Calculated properties

Compound; Space group; Theory; Volume [Å³ per atom]
RaSr₂F₆; I4/mmm; r²SCAN; 17.9
TlAg₂AuBr₈; P1̄; r2SCAN+rVV10; 29.5
KNaPaBr₆; P3̄1c; r2SCAN+rVV10; 35.9
C₁₃H₁₂O₂S₂; P1̄; r2SCAN+rVV10; 10.1
HfFeIrGa; F4̄3m; r²SCAN; 14.7
LaPdAuIn; R3m; r²SCAN; 23.2
Cs₃Ca₂InCl₉; P3̄m1; r2SCAN+rVV10; 31.2
Pt₈Si; I4/mmm; r²SCAN; 14.9
Y₂Ni; Cmc2₁; r²SCAN; 24.5
RaSi(PO4)2; C2/m; r²SCAN; 12.9
C₁₆H₂₁NOTi; P1̄; r2SCAN+rVV10; 8.7
NaPb2IrO6; R3; r²SCAN; 13.8